Computed values

formula, space group, method, result
Ti5Sn3Se, #193, r²SCAN, number of electrons in occupied 4p states per Se atom 4.4; mean energy of the filled selenium 4p states measured from the Fermi level -5.56 eV
Ba2MgNpO6, Fm-3m, r2SCAN+U, "number of electrons in occupied 2p states per O atom 4.9; oxygen 2p band centre (filled states only, valence band top at zero) -1.76 eV"
La2Ru3RhGe4, #115, r²SCAN, number of electrons in occupied 5d states per La atom 2.0; mean energy of the filled lanthanum 5d states measured from the Fermi level -2.75 eV; number of electrons in occupied 4f states per La atom 0.2; mean energy of the filled lanthanum 4f states measured from the Fermi level -1.93 eV; number of electrons in occupied 4d states per Ru atom 7.5; mean energy of the filled ruthenium 4d states measured from the Fermi level -2.31 eV
LiRhF6, #148, r²SCAN, "number of electrons in occupied 4d states per Rh atom 6.3; rhodium 4d band centre (filled states only, valence band top at zero) -4.69 eV; number of electrons in occupied 2p states per F atom 5.5; fluorine 2p band centre (filled states only, valence band top at zero) -3.37 eV"
V4Cr2C3S3, C2/c, r²SCAN, number of electrons in occupied 3d states per V atom 3.8; mean energy of the filled vanadium 3d states measured from the Fermi level -2.80 eV; number of electrons in occupied 3d states per Cr atom 4.9; mean energy of the filled chromium 3d states measured from the Fermi level -2.95 eV; number of electrons in occupied 2p states per C atom 3.4; mean energy of the filled carbon 2p states measured from the Fermi level -4.22 eV
Ca2La2RhPt2, #12, r²SCAN, number of electrons in occupied 5d states per La atom 2.2; mean energy of the filled lanthanum 5d states measured from the Fermi level -2.41 eV; number of electrons in occupied 4f states per La atom 0.2; mean energy of the filled lanthanum 4f states measured from the Fermi level -2.25 eV; number of electrons in occupied 4d states per Rh atom 8.5; mean energy of the filled rhodium 4d states measured from the Fermi level -2.24 eV
La2Pd5Zn12, #166, r²SCAN, number of electrons in occupied 3d states per Zn atom 10; mean energy of the filled zinc 3d states measured from the Fermi level -7.46 eV
Rh4In3Al, #123, r²SCAN, number of electrons in occupied 3p states per Al atom 2.0; mean energy of the filled aluminum 3p states measured from the Fermi level -4.26 eV
RbKPb2F6, Amm2, r²SCAN, "number of electrons in occupied 4p states per Rb atom 6.0; rubidium 4p band centre (filled states only, valence band top at zero) -9.44 eV; number of electrons in occupied 3p states per K atom 6.0; potassium 3p band centre (filled states only, valence band top at zero) -12.11 eV; number of electrons in occupied 6s states per Pb atom 1.8; lead 6s band centre (filled states only, valence band top at zero) -5.10 eV"
UPtSn, #216, r²SCAN, number of electrons in occupied 5s states per Sn atom 1.3; mean energy of the filled tin 5s states measured from the Fermi level -7.44 eV; number of electrons in occupied 5p states per Sn atom 2.7; mean energy of the filled tin 5p states measured from the Fermi level -2.49 eV
C6H6NO6P, P21, r2SCAN+rVV10, "number of electrons in occupied 2p states per C atom 2.7; carbon 2p band centre (filled states only, valence band top at zero) -4.28 eV; number of electrons in occupied 1s states per H atom 0.6; hydrogen 1s band centre (filled states only, valence band top at zero) -6.07 eV; number of electrons in occupied 3p states per P atom 1.1; phosphorus 3p band centre (filled states only, valence band top at zero) -6.80 eV"
Y2TiRh4Ge3, #115, r²SCAN, number of electrons in occupied 4d states per Y atom 1.9; mean energy of the filled yttrium 4d states measured from the Fermi level -2.57 eV; number of electrons in occupied 3d states per Ti atom 2.8; mean energy of the filled titanium 3d states measured from the Fermi level -2.16 eV; number of electrons in occupied 4d states per Rh atom 8.4; mean energy of the filled rhodium 4d states measured from the Fermi level -2.97 eV